Computed values

We ran transition-state theory on rev-vdW-DF2//r2SCAN+rVV10 on the reaction Mo(CO)6 → Mo(CO)5* + CO at a full inhibitor layer of bis(dimethylamino)dimethylsilane (bound by SiMe2(NMe2)2 + H* → SiC4H12N* + C2H7N; 2.1 per nm²) on non-crystalline SiO2 with 4.1 surface OH groups per square nanometer (A = 1.45 nm², P = 10 Pa) (remark: not checked against measurements; one patch of a glass that a learned potential made; the slab has a lower form; with estimated vibrations) and found that its log10 of the net rate per site in s⁻¹, ignoring competing reactions (150 °C) is -15.0, its log10 of the net rate per site in s⁻¹, ignoring competing reactions (250 °C) is -12.1 and its log10 of the net rate per site in s⁻¹, ignoring competing reactions (350 °C) is -10.1.
We ran transition-state theory on HSE06-D3(BJ)//r2SCAN+rVV10 on the reaction [C2H5O]* + Ru(EtCp)2 → EtCp* + [C2H5O]Ru(EtCp) (Ru(EtCp)2 = bis(ethylcyclopentadienyl)ruthenium) at a full inhibitor layer of ethanol (bound by EtOH + OH* → C2H5O* + H2O; 5.4 per nm²), less one molecule per cell, on non-crystalline Al2O3 with 7.2 surface OH groups per square nanometer (A = 1.11 nm², P = 10 Pa) (remark: not checked against measurements; a higher saddle may lie on the way; from a constrained structure, not a true saddle; one patch of a glass that a learned potential made; the products lie above the transition state; the slab has a lower form; with estimated vibrations) and found that its log10 of the net rate per site in s⁻¹, ignoring competing reactions (150 °C) is -46.6, its log10 of the net rate per site in s⁻¹, ignoring competing reactions (250 °C) is -38.2 and its log10 of the net rate per site in s⁻¹, ignoring competing reactions (350 °C) is -32.5.
When the reaction O-H* + HfCp(OMe)3 → O-Hf(C5H5)(OMe)2* + MeOH (HfCp(OMe)3 = (cyclopentadienyl)trimethoxohafnium) at a full inhibitor layer of bis(dimethylamino)dimethylsilane (bound by SiMe2(NMe2)2 + H* → SiC4H12N* + C2H7N; 1.7 per nm²), less one molecule per cell, on non-crystalline HfO2 with 6.7 surface OH groups per square nanometer (A = 1.19 nm², P = 10 Pa) is calculated with transition-state theory on r2SCAN+rVV10 (remark: not checked against measurements; one patch of a glass that a learned potential made; with estimated vibrations), the log10 of the net rate per site in s⁻¹, ignoring competing reactions (150 °C) is 4.1, the log10 of the net rate per site in s⁻¹, ignoring competing reactions (250 °C) is 4.1 and the log10 of the net rate per site in s⁻¹, ignoring competing reactions (350 °C) is 4.0.
When the reaction Mo(NMe2)4 → C8H23MoN4* + H* (by C-H scission; Mo(NMe2)4 = tetrakis(dimethylamido)molybdenum) at a full inhibitor layer of aniline (bound by aniline → C6H6N* + ½ H2; 2.0 per nm²) on bare W(110) (1.48 nm² cell, gas at 10 Pa) is calculated with transition-state theory on rev-vdW-DF2//r2SCAN+rVV10 (remark: not checked against measurements; an unconfirmed saddle; assumes that the H is carried off; with estimated vibrations), the log10 of the net rate per site in s⁻¹, ignoring competing reactions (150 °C) is -3.3, the log10 of the net rate per site in s⁻¹, ignoring competing reactions (250 °C) is -3.9 and the log10 of the net rate per site in s⁻¹, ignoring competing reactions (350 °C) is -4.2.